{"formula": "aqueous [Zn(H3SiO4)(H2O)5]⁺", "case": "octahedral, singlet, ligand bound by 1 O, protonated at O ×3; ligand, in any protonation state: silicate", "xc": "ωB97M-V/SMD//B3LYP-D4 with 12 explicit outer waters", "total intrinsic atomic orbital charge on the outer waters [e]": 0.26}
{"formula": "dimerized Si(100) (2×1) with a monolayer of Cl, one on each dimer atom", "case": "F atom (bonded to Si of the surface; F-surface Si 1.64 Å) of reacted F2 (split into 2 × F (on Si)), coverage 0.85 × 10¹⁴ cm⁻²", "xc": "PBEsol ΔSCF on r²SCAN+rVV10 geometries", "remark": "not checked against measurements; other products may be lower", "core-level F 1s binding-energy shift (relative to F bonded to F in gaseous F2) [eV]": -5.17}
{"formula": "the V adatom on Si-terminated C40 VSi2(10-12)", "case": "ideal cut, lowest-energy termination", "xc": "PBEsol", "remark": "not checked against measurements; uses lower magnetic states in which it wasn't relaxed; this ideal face wouldn't be stable in equilibrium", "effective formation energy (against the bulk, stoichiometric crystal at 300 °C) [eV]": 1.33}
{"formula": "16-formula-unit anatase TiO2 cell containing 1 Mg_Ti and 1 oxygen vacancy (V_O)", "case": "lowest arrangement found, stress-free, space group Pm, the ideal anatase cell's axes a ≤ b, single domain at 0 K and fixed strain", "xc": "PBEsol", "remark": "the same calculation in r2SCAN+rVV10 missed its lab check; the cell is polar, so this may be a frozen ferroelectric's response", "mean static permittivity": 49.2, "static permittivity along a": 58.8, "static permittivity along b": 63.8, "static permittivity along c": 24.9}
{"formula": "Hf0.5Zr0.5O2, o-phase, Pbca, antipolar", "case": "Hf16Zr16O64 SQS supercell, one configuration, matched to the polar phase's (001) plane at +3% biaxial strain, own lowest-energy orientation", "xc": "PBEsol", "remark": "not checked against measurements", "energy relative to the polar Pca21 film [meV per formula unit]": -23.4}
{"formula": "amorphous InGaZnO4 of low density (4.75 g/cm³)", "case": "O atom (bonded to 2 In, 1 Ga and 1 Zn; 3.80 Å from the defect) at interstitial H (charge +1; as a hydroxyl; nearest metals Zn at 2.5 Å, In at 2.6 Å, Ga at 2.6 Å, Zn at 2.6 Å and Zn at 2.8 Å)", "xc": "r2SCAN", "remark": "not checked against measurements; a learned potential made the glass; includes a lasting rearrangement of the glass; without the cell's charged background, about 0.2 eV higher per unit of positive charge; with the core hole its sign may differ", "initial-state O 1s binding-energy shift (relative to its element's mean in the defect-free film) [eV]": 0.19, "initial-state O 1s binding-energy shift (relative to the same atom without the defect) [eV]": -0.22}
{"formula": "Pt", "sg": "Fm-3m", "case": "free-standing 1.95 nm diameter [110] nanowire, 55 atoms per repeat, 300 K, current along the wire, by projection on atomic spheres", "xc": "PBEsol", "remark": "the k-mesh may miscount a channel", "share of the ballistic conductance (on the undercoordinated atoms) [%]": 37.0}
{"formula": "surface reaction CH3C(CH)NC(ads) + O(ads) → CH3C(C)NC(ads) + OH(ads) on Ni(111)", "xc": "rev-vdW-DF2", "remark": "this method missed its lab check", "activation barrier from the separately adsorbed reactants [eV]": 1.20}
{"formula": "the gas-phase dissociative ionization e⁻ + Ti(C5Me5)(OMe) → Ti(C5Me5)⁺ + OCH3 + 2 e⁻", "xc": "B2GP-PLYP-D3(BJ)//ωB97X-D3(BJ)", "remark": "not checked against measurements", "thermochemical threshold energy at 0 K [eV]": 10.27}
{"formula": "Si0.5Ge0.5(100) surface with OH on the Si atom and H on the Ge atom of every dimer, on alternating sides of the dimer row", "case": "etch step (*Ge)(*GeH)(*Si)Si(OH) + HCl(g) → (*Ge)(*GeH)(*Si)SiCl + H2O(g) (HCl replacing OH), Si site with initial bond lengths Si–O 1.66 Å, Si–Si 2.36 Å, Si–Ge 2.40 and 2.47 Å, cleavage of the 1.66 Å bond, 1.22 nm² surface cell", "xc": "transition-state theory on HSE06-D3(BJ)//r²SCAN+rVV10", "remark": "r2SCAN+rVV10 missed its lab check on barriers; one random arrangement of the alloy", "log10 of the rate of crossing the barrier in s⁻¹ (from the gas at 1 Torr, per free site, 25 °C)": -5.6, "log10 of the rate of crossing the barrier in s⁻¹ (from the gas at 1 Torr, per free site, 250 °C)": -2.3, "log10 of the rate of crossing the barrier in s⁻¹ (from the gas at 1 Torr, per free site, 600 °C)": -0.5, "log10 of the rate constant of crossing the barrier in s⁻¹ (from the adsorbed state, 25 °C)": -3.0, "log10 of the rate constant of crossing the barrier in s⁻¹ (from the adsorbed state, 250 °C)": 3.5, "log10 of the rate constant of crossing the barrier in s⁻¹ (from the adsorbed state, 600 °C)": 6.9}
{"formula": "Br + Ta system (two neutral atoms in free space)", "case": "lowest-lying state found, measured from the free-atom dissociation limit", "xc": "scalar-relativistic r²SCAN", "remark": "not checked against measurements; lacks spin-orbit coupling, which matters here", "interaction energy (1.1 Å apart) [eV]": 131.0, "interaction energy (1.2 Å apart) [eV]": 85.40, "interaction energy (1.3 Å apart) [eV]": 54.77, "interaction energy (1.4 Å apart) [eV]": 34.52, "interaction energy (1.5 Å apart) [eV]": 21.10, "interaction energy (1.6 Å apart) [eV]": 12.14}
{"formula": "reaction of adsorbed Al(C2H5) with adsorbed H to form adsorbed Al and adsorbed C2H6 on Al-terminated Al3Ti(110)", "xc": "RPBE//rev-vdW-DF2", "activation barrier from the separately adsorbed reactants [eV]": 1.70}
{"formula": "first transition state for Sn-O bond cleavage by F⁻ in the SnO2 cluster model Sn(OH)3-OSn(OH)3 in water", "case": "3 further explicit waters, etchant at 1 mol/L, a path on which the metal first binds the new group; at this point: Sn-F forms and 2 H transfers", "xc": "ωB97M-V/SMD//B3LYP-D4", "Sn-O Wiberg bond order (bond to the leaving group)": 0.39, "intrinsic atomic orbital charge on the central Sn [e]": 1.95, "intrinsic atomic orbital charge on the leaving O [e]": -0.84, "Sn-F Wiberg bond order (forming bond)": 0.06}
{"formula": "gas-phase dissociation AlMe2(OSiH3)⁻ → AlMe2⁻ + SiH3O", "xc": "ωB97M-V//ωB97X-D3(BJ)", "remark": "not checked against measurements", "dissociation energy at 0 K [eV]": 5.02}
{"formula": "gaseous Fe(allyl)", "case": "name: (allyl)iron", "xc": "PBE0-D3(BJ)//ωB97X-D3(BJ)", "remark": "a ground state's spin is unsure", "electronic energy of the quartet relative to the sextet [eV]": 0.22}
{"formula": "gas-phase reaction CH2I2 → CHI2 + H", "xc": "a collision-limit estimate on PBE0-D3(BJ)", "remark": "not checked against measurements", "log10 of an upper bound on the high-pressure rate constant in s⁻¹ (200 °C)": -25.6, "log10 of an upper bound on the high-pressure rate constant in s⁻¹ (300 °C)": -18.1, "log10 of an upper bound on the high-pressure rate constant in s⁻¹ (400 °C)": -12.8}